{"compound": "Pb3Si", "space_group": "P63mc", "method": "PBE", "second-order elastic constant C33 [GPa]": 47.50, "second-order elastic constant C44 [GPa]": 9.15, "VRH Poisson's ratio": 0.362, "polycrystalline P-wave velocity [km/s]": 2.446, "shear sound speed (polycrystalline) [km/s]": 1.136, "θ_D from elastic constants [K]": 113.5}